DFT results

Within HSEsol, LiH3SO [C2/m] is found to have a calculated energy gap of 5.46 eV.
The (010) surface of Ag2CdSiSSe3 [Cm] (12.2 Å thick film) was studied in MS0 (remark: doubtful: it includes the strain energy of another functional's geometry), where its surface energy γ equals 0.34 J/m2.
Within SevenNet-l3i5 (machine-learned potential), a chlorine-on-iodine substitution (site 1 of 2) in potassium scandium thallium iodide KScTl2I6 [R3] (site fraction 1/18) is found to have a ΔE_sub of -0.95 eV.
Within DFT (r2SCAN), a neutral aluminum antisite on the gallium site (site 1 of 2) in gallium aluminum arsenide Ga2Al5As7 [R3m] (42-atom supercell, referenced to the pure elements) is found to have a defect formation energy of -0.34 eV.
An atomically thin sheet of magnesium gold fluoride MgAu2F8 [C2/m] (layer count 1) was studied in HISS+SOC, where its electron affinity χ equals 4.90 eV.
Within hybrid DFT (HSE06), a neutral germanium vacancy defect (site 4 of 8) in Ge2Si [Cm] (72-atom host supercell) (remark: doubtful) is found to have a calculated widest band gap in the vicinity of the Fermi level of 0.215 eV.
A (100) film of BaMg2Ge2 (about 9 Å thick, with Al for the outermost Mg) was studied in DFT-PBEsol, where its vacuum work function equals 3.32 eV.
The (100) surface of CaGa2Sn [Pnma] (10.7 Å film) was studied in hybrid DFT (HSE06), where its vacuum work function equals 3.70 eV.